ωB97M-V//r2SCAN+rVV10 run on O2 on clean GaP(110), coverage 0.80 per nm², reacted: split into 2 × O (on Ga and P), 1 O-O bond opened (remark: the same calculation in r2SCAN+rVV10 missed its lab check; other products may be lower) finished: energy of reactive adsorption from the gas phase, negative for exothermic adsorption = -5.10 eV